DFT results

At the r2SCAN+rVV10 level, ClCuLaP in R-3m shows a DOS-weighted average of E − E_VBM over occupied P 3p states of -2.81 eV, an electron occupation of the 3p subshell per chlorine atom of 5.4 and a DOS-weighted average of E − E_VBM over occupied Cl 3p states of -4.70 eV. According to r2SCAN+rVV10, AgI4LiPb in Imma has a DOS-weighted average of E − E_VBM over occupied I 5p states of -1.72 eV. According to r2SCAN+rVV10, Cs3Bi2I3Cl6 in P-3m1 has a DOS-weighted average of E − E_VBM over occupied I 5p states of -1.12 eV, an electron occupation of the 3p subshell per chlorine atom of 5.5 and a DOS-weighted average of E − E_VBM over occupied Cl 3p states of -2.05 eV. According to r2SCAN+rVV10, BrCeHI in P-3m1 has a DOS-weighted average of E − E_VBM over occupied I 5p states of -2.91 eV, an electron occupation of the 4p subshell per bromine atom of 5.3 and a DOS-weighted average of E − E_VBM over occupied Br 4p states of -3.77 eV.